Calculated properties

Calculations on O-site As in monoclinic zirconium dioxide (charge +2, spin 1/2, on the O site with 3 Zr at a mean 2.09 Å, about C1 symmetry, nucleus: Zr with 6 O at 2.05 to 2.21 Å and 1 As at 2.58 Å, 2.58 Å from the atom with the most spin) with PBEsol on HSE06 geometries (remark: this charge is never the stable one; the isotropic part lacks core polarization) yield a ⁹¹Zr anisotropic hyperfine coupling constant b (A∥ = a + 2b) of -5.56 MHz.

With DD-PBE0 on HSE06 geometries, we obtain for a vacancy of O next to a vacancy of Zr in HfZrO4 (Pc) (polar orthorhombic phase, Hf and Zr in alternate (001) planes, charge -3, spin 1/2, on the O site with 1 Hf and 2 Zr at a mean 2.11 Å, about C1 symmetry, nucleus: Zr with 6 O at 2.00 to 2.28 Å, with the most spin) (remark: the isotropic part lacks core polarization) a ⁹¹Zr anisotropic hyperfine coupling constant b (A∥ = a + 2b) of -14.5 MHz.